Computed values

## gas-phase dissociative electron attachment e⁻ + V(NMe2)4 → V(NMe2)3⁻ + NMe2
PBE0-D3(BJ)//ωB97X-D3(BJ) results
remark: not checked against measurements
0 K thermochemical threshold energy: 2.31 eV

## gas-phase reaction TaF(OH)4 → Ta(OH)4 + F
a collision-limit estimate on r2SCAN-D4//PBE0-D3(BJ) results
remark: not checked against measurements
log10 of the upper limit to the high-pressure-limit rate constant (s⁻¹) at 200 °C: -48.4
log10 of the upper limit to the high-pressure-limit rate constant (s⁻¹) at 300 °C: -36.8
log10 of the upper limit to the high-pressure-limit rate constant (s⁻¹) at 400 °C: -28.6